Calculations on CaO (+3.6% biaxial strain in the (001) plane) with GGA-PBE yield a hole mass (harmonic mean over directions) of 0.883 m_e, an energy relative to the unstrained cell of 21.79 meV/atom and a mean in-plane stress, positive in tension of 6.371 GPa.
Calculations on hexagonal ordered Ge0.5Si0.5C in #187 (-3% uniaxial strain along [1-100], other dimensions held) with LDA (remark: doubtful) yield a hole mass (harmonic mean over directions) of 0.486 m_e.
With LDA+SOC, we obtain for trigonal MgBeSe2 in #156 a hole mass (harmonic mean over directions) of 0.505 m_e.
With LDA, we obtain for tetragonal Ca2ZnN2 in #139 (+1.6% biaxial strain in the (001) plane) a hole mass (harmonic mean over directions) of 0.767 m_e.
With GGA-PBEsol, we obtain for tetragonal TiSiC2 in #115 (on the lattice of GeSiC2) a hole mass (harmonic mean over directions) of 1.167 m_e.
Calculations on tetragonal ordered Mg0.5Hg0.5S in #115 (+2% biaxial strain in the (001) plane, other dimensions held) with GGA-PBE yield a hole mass (harmonic mean over directions) of 0.347 m_e, an energy relative to the unstrained cell of 6.674 meV/atom and a mean in-plane stress, positive in tension of 2.119 GPa.
Calculations on trigonal YScN2 in #156 (on the lattice of YAlN2) with GGA-PBEsol (remark: doubtful) yield a hole mass (harmonic mean over directions) of 1.825 m_e.
Calculations on tetragonal Al2BP3 in #119 with LDA yield a hole mass (harmonic mean over directions) of 0.328 m_e.
Calculations on rhombohedral ZnGeN2 in #166 (+1.2% biaxial strain in the (0001) plane) with GGA-PBEsol yield a hole mass (harmonic mean over directions) of 0.631 m_e, a shear modulus (Hill average) of 92.20 GPa, a Young's modulus (Hill average) of 239.5 GPa, an elastic constant C11 of 403.9 GPa and an elastic constant C12 of 114.9 GPa.
With r²SCAN, we obtain for tetragonal B3N2P in #119 a hole mass (harmonic mean over directions) of 0.284 m_e.
With GGA-PBEsol, we obtain for half-Heusler LiMgAs (at 20 GPa) a hole mass (harmonic mean over directions) of 0.321 m_e.
Calculations on cubic BeTe in #216 with PBE+SOC yield a hole mass (harmonic mean over directions) of 0.256 m_e.
Calculations on Li4ClF3 in Pm-3m with LDA yield a hole mass (harmonic mean over directions) of 1.117 m_e.
Calculations on BeZnS2 in P-4m2 (-1.2% uniaxial strain along [001]) with LDA (VWN) yield a hole mass (harmonic mean over directions) of 0.424 m_e.
Calculations on trigonal ordered In0.5Ga0.5N in #156 (+2.4% biaxial strain in the (0001) plane, other dimensions held) with GGA-PBE (remark: doubtful: the gap is so narrow that the bands may be inverted) yield a hole mass (harmonic mean over directions) of 0.111 m_e.
Calculations on ZnO in F-43m (-2.4% uniaxial strain along [110]) with GGA-PBE yield a hole mass (harmonic mean over directions) of 0.336 m_e, an energy relative to the unstrained cell of 2.600 meV/atom and a uniaxial stress, positive in tension of -2.745 GPa. In the lab, unstrained ZnO (wurtzite, P63mc) shows a hole mass of 0.59 m_e (single value).
With LDA, we obtain for trigonal BaMg2Sb2 in #164 a hole mass (harmonic mean over directions) of 0.223 m_e.
Calculations on cubic Rb2S (+1.6% biaxial strain in the (001) plane) with GGA-PBEsol (remark: doubtful) yield a hole mass (harmonic mean over directions) of 2.443 m_e.
Calculations on cristobalite-type BAsO4 (at 6 GPa) with MS2 (remark: doubtful) yield a hole mass (harmonic mean over directions) of 2.942 m_e.
Calculations on antifluorite Li2O (at 5 GPa) with GGA-PBE yield a hole mass (harmonic mean over directions) of 1.332 m_e.
Calculations on CdInAlO4 in R3m with GGA-PBEsol yield a hole mass (harmonic mean over directions) of 2.627 m_e, a shear modulus (Hill average) of 39.20 GPa, a Young's modulus (Hill average) of 108.8 GPa, an elastic constant C11 of 218.3 GPa and an elastic constant C12 of 120.5 GPa.
With LDA, we obtain for tetragonal AlB2N3 in #119 (+0.5% biaxial strain in the (100) plane) (remark: doubtful) a hole mass (harmonic mean over directions) of 0.817 m_e.
Calculations on orthorhombic ordered Hg0.5Mg0.5Se0.5Te0.5 in #25 with GGA-PBEsol yield a hole mass (harmonic mean over directions) of 0.141 m_e, a shear modulus (Hill average) of 13.31 GPa, a Young's modulus (Hill average) of 36.19 GPa, a Poisson's ratio (Hill average) of 0.360 and a longitudinal speed of sound in a polycrystal of 3.223 km/s.
With GGA-PBE, we obtain for trigonal YInN2 in #156 (remark: doubtful) a hole mass (harmonic mean over directions) of 1.713 m_e.
With PW91, we obtain for trigonal ordered Ga0.25Al0.75As in #156 a hole mass (harmonic mean over directions) of 0.213 m_e.
With PBE+D3, we obtain for AlAs (+1% uniaxial strain along [001], other dimensions held) (remark: doubtful) a hole mass (harmonic mean over directions) of 0.231 m_e, an energy relative to the unstrained cell of 0.756 meV/atom and a uniaxial stress, positive in tension of 1.052 GPa.
Calculations on InP with r²SCAN yield a hole mass (harmonic mean over directions) of 0.164 m_e. Experimentally, InP (F-43m) has a hole mass of 0.56 m_e (300 K).
Calculations on Cu2O in Pn-3m with r²SCAN yield a hole mass (harmonic mean over directions) of 0.438 m_e. As measured, it has a hole mass of 0.58 m_e (cyclotron resonance).
Calculations on zinc-blende GaP in F-43m (-1.5% biaxial strain in the (001) plane) with GGA-PBEsol yield a hole mass (harmonic mean over directions) of 0.211 m_e, an energy relative to the unstrained cell of 4.350 meV/atom and a mean in-plane stress, positive in tension of -2.244 GPa. As measured, unstrained GaP (F-43m) has a hole mass of 0.6 m_e (weighted average).
Calculations on trigonal ordered In0.5Al0.5P in #156 with GGA-PBE yield a hole mass (harmonic mean over directions) of 0.289 m_e.
With GLLB-SC, we obtain for cubic CaF2 a hole mass (harmonic mean over directions) of 2.504 m_e.
With TPSS, we obtain for GaAlP2 in R3m (on the lattice of InAlP2) a hole mass (harmonic mean over directions) of 0.233 m_e.